Calculations on the reactant complex of the gas-phase abstraction Ru(cymene)(tmm) + F → Ru(cyclo[C(CH(CH3)2)CHCHC(CH2)CHCH])(tmm) + HF (doublet; cymene: p-cymene, tmm: trimethylenemethane) with r2SCAN-D4//ωB97X-D3(BJ) (remark: not checked against measurements) yield a ΔH(298 K) relative to separated reactants of -237.7 kJ mol⁻¹.
With r2SCAN-D4//ωB97X-D3(BJ), we obtain for the gas-phase dissociation SbCl2(OtBu) → SbCl2 + OtBu (remark: not checked against measurements) a bond dissociation energy at 0 K of 2.94 eV.
With DD-PBE0 on HSE06 geometries, we obtain for a Si substitutional on B next to B on the N site in h-boron nitride (P63/mmc) (at the measured lattice, charge 0, spin 1/2, about Cs symmetry, nucleus: B with 2 N at 1.45 to 1.46 Å and 1 B at 1.61 Å, 1.61 Å from the atom with the most spin, mean of 2 alike) a ¹¹B Fermi contact term A_iso of -21.1 MHz, an axial part b of the boron-11 hyperfine tensor (where A∥ = a + 2b) of 3.42 MHz, a ¹¹B nuclear quadrupole coupling eQV_zz/h of 4.29 MHz and an integrated spin magnetization in the atom's Voronoi volume of 0.058 electrons.
With r2SCAN, we obtain for the C interstitial near the SiO2/4H-SiC(1-100) interface (1.2 Å into the amorphous SiO2 from interface 2, bonded to 1 C + 3 Si at charge +2, bonded to 4 Si at charge -2, Fermi level at the VBM of 4H-SiC, against graphite) (remark: one site in one model; includes a wider rearrangement of the stack; its rebonding leaves an atom further out short of a bond; the defect moves or rebonds away from this site; its depth differs with its charge; not checked against measurements) a formation energy of the +2 charge state of 1.88 eV.
With r2SCAN, we obtain for substitutional Be on the Mo site in amorphous MoN (mean over sites) (remark: not checked against measurements; a learned potential made the glass) an energy of substitution with Be and Mo chemical potentials taken from the bulk elements of -0.01 eV.
With r2SCAN, we obtain for Ni migration by the interstitial mechanism in MoP (P-6m2) a QTAIM (Bader) net atomic charge of Ni at the saddle point of -0.09 e, a magnetic moment of Ni at the transition state of 0 Bohr magnetons, a defect relaxation volume in the saddle-point configuration of 13.7 Å³, a minimum Ni-Mo distance at the transition state of 2.20 Å and a minimum Ni-P distance at the transition state of 2.42 Å.
Calculations on self-trapped holes (a peroxide at charge +2) in amorphous Ga-Zn oxide (Ga:Zn = 1:1) (charge +2, as a peroxide ion, with O bonded to Ga at 2.09 Å, Ga at 2.18 Å, Zn at 2.29 Å, and O bonded to Zn at 1.97 Å, Zn at 2.03 Å, Zn at 2.07 Å) with r2SCAN (remark: a learned potential made the glass; the holes would rather be in the valence band) yield a d_O–O of 1.498 Å, a highest harmonic wavenumber of the defect with the host atoms frozen of 810 cm-1 and a mean Bader charge on those oxygen atoms of -0.71 e.
With r2SCAN+rVV10//rev-vdW-DF2, we obtain for the reaction N2O* → N2* + O* on Ru(0001) precovered with 1.9 chd per nm² (1.59 nm² cell, chd: 1,3-cyclohexadiene) (remark: not checked against measurements) a ΔrE for separately adsorbed species of -2.56 eV.
Calculations on Pd in an interstitial position in ceria (cerium(IV) oxide) (in the growth that favours it most, with chemical potentials relative to the elements of 0 eV for Pd) with r2SCAN with HSE06 band edges (remark: a lower state may be missing; an unsure finite-size correction; not checked against measurements) yield an energy of formation for net charge +4 with the electron chemical potential at the VBM of -3.26 eV.
Calculations on thermal ALD of W on W(110) from WF6, then HCOOH (doses: 10 Pa for 2 s then 100 Pa for 10 s, with 5 s purges) with a mean-field microkinetic model on RPBE//rev-vdW-DF2 (worse than guessing on published processes) (remark: this model missed its lab check; saturation is unsure, as dense layers rebuild the surface; no growth of W; that may be false, as this functional puts deposition too far uphill) yield a net GPC (W, 100 °C) of 0.00 atoms/nm², a net GPC (W, 200 °C) of 0.00 atoms/nm², a net GPC (W, 300 °C) of 0.00 atoms/nm² and a net GPC (W, 400 °C) of 0.00 atoms/nm².
With r2SCAN, we obtain for a Zn atom (bonded to 4 O; 2.79 Å from the defect) at an O vacancy holding one H (charge -1; as H on metal; the missing O was bonded to 3 In and 1 Ga; nearest metals Ga at 1.6 Å, In at 1.8 Å, In at 2.3 Å, In at 2.7 Å and In at 3.4 Å) in amorphous In-Ga-Zn oxide (In:Ga:Zn = 3:1:1) (remark: such values missed their lab check; a learned potential made the glass; metals trap two of the electrons, and in HSE06 such forms are almost never as stable as charge +1) a C_Q(⁶⁷Zn) of -29.7 MHz and an EFG asymmetry parameter η of 0.38.
With r2SCAN with half a core hole, we obtain for an O atom (neighbours In at 2.08 Å (which has 6 O), In at 2.09 Å (6 O), In at 2.16 Å (6 O)) in a-InGaZnO (In:Ga:Zn = 2:1:1) (defect-free, quenched sample 8, 1 eV broadening, energy scale calibrated to ZnO's measured peak) (remark: such values missed their lab check; a learned potential made the glass) an onset energy of the oxygen K-edge NEXAFS spectrum at the 0.25 Mb level of 531.27 eV, an O K-edge absorption centroid position in the 528–548 eV window of 538.19 eV, an oxygen K-edge absorption peak energy (1st of 2 peaks) of 533.2 eV and an O K-edge photoabsorption peak location (no. 2 of 2) of 540.2 eV.
With r2SCAN+rVV10//rev-vdW-DF2, we obtain for CH3NCH(ads) → CH3N(ads) + CH(ads) on Ni2Al3(10-11) with Al termination (remark: the same calculation in rev-vdW-DF2 missed its lab check) a barrier height from the adsorbed reactant to the transition state of 1.62 eV.
With r2SCAN, we obtain for SiGe (F-43m) with Zn replacing 3.12% of the Ge atoms (7.3×10²⁰ cm⁻³) (ordered alloy, periodic array of neutral dopants, at the undoped r2SCAN lattice, no spin-orbit coupling) (remark: not checked against measurements; the band is ill-defined at some k-points; the Fermi level is uncertain) an E_VBM − EF of 0.410 eV and an E_CBM − EF of 1.020 eV.
With PW6B95-D3(BJ)//ωB97X-D3(BJ), we obtain for the product complex of the gas-phase ligand exchange MoO2F2 + TiCl4 → MoO2ClF + TiCl3F (singlet) (remark: not checked against measurements) a ΔH(298 K) relative to separated reactants of -35.4 kJ mol⁻¹.
With rev-vdW-DF2, we obtain for the reaction Ta((CH3)3CN)(N(CH3)2)3(NH3)* → Ta((CH3)3CN)(N(CH3)2)2(NH3)* + N(CH3)2* on N-terminated ε-TaN(10-11) (remark: this method puts whole depositions too far uphill; a pose with a barely broken bond is lower) a ΔrE for separately adsorbed species of -2.25 eV.